Simulation summary

outward diffusion of O at the Si-terminated hexagonal MoSi2(10-11) surface (1.4 O atoms/nm², from its most stable site up to 2.15 Å deep to that on the surface) was studied in BEEF-vdW on rescaled rev-vdW-DF2 geometries (remark: not checked against measurements; a host atom moved far off its site; the saddle leads to a state with a displaced host atom; not the effective barrier, as the route passes a lower minimum that would trap the atom), where its saddle-point energy relative to the initial site, ZPE not included equals 0.06 eV.